Calculated properties

Al₂B₂Ru₃ (Cmmm, no. 65)
functional: DFT (r2SCAN)
magnetic moment: 0.00 μ_B/atom

Ba₂O (P4/nmm, no. 129)
functional: DFT (r2SCAN)
magnetic moment: 0.00 μ_B/atom

Pd₂PrSn₄ (Pnma, no. 62)
functional: r2SCAN+rVV10
remark: 4f moments left out
magnetic moment: 0.00 μ_B/atom

purple plague (AuAl2) (Fm-3m)
functional: revTPSS
magnetic moment: 0.00 μ_B/atom